Simulation summary

[r2SCAN+rVV10] H-precovered 4H-SiC(000-1) surface with bilayer steps, bare only where the reaction needs open sites, reaction SiH2(g) + CH3* → CH2(SiH3)* (insertion in a surface bond) at a surface Si atom at a step's edge, a neighbouring Si bears H, 2.62 nm² cell: length of the newly formed Si-C bond in the product = 1.87 angstrom, length of the newly formed Si-H bond in the product = 1.49 angstrom